First-principles data

Crystal & Case & Method & Remark & Average ionization potential of the two surfaces [eV] & E$_{vac}$ − E$_{CBM}$ averaged over both faces [eV] & Calculated band gap E$_g$ (counting any surface states) [eV] \\
\hline
isolated slab with 8 metal-atom layers built from bulk P42/nmc HfO$_2$ in the (112) orientation & indexed on a 3.6 × 3.6 × 5.2 Å cell, with 5 H2O taken up on each face per 36 Å² cell & one-shot HSE06 on r2SCAN+rVV10 orbitals and geometries & not checked against measurements; the film left that phase as it relaxed, and what it became depends on the search; some molecules are loosely bound and turn easily; sensitive to the arrangement of H; the k-mesh can miss a band edge & 6.51 & 0.62 & 5.9 \\
a free-standing (001) film of 6 cation layers cut from tetragonal (P42/nmc) ZrO2 & indexed on a 3.6 × 3.6 × 5.2 Å cell, with 1 H2O taken up on each face per 26 Å² cell & one-shot HSE06 on r2SCAN+rVV10 orbitals and geometries & not checked against measurements; the film left that phase as it relaxed, and what it became depends on the search; sensitive to the arrangement of H; the k-mesh can miss a band edge & 7.91 & 2.22 & 5.7 \\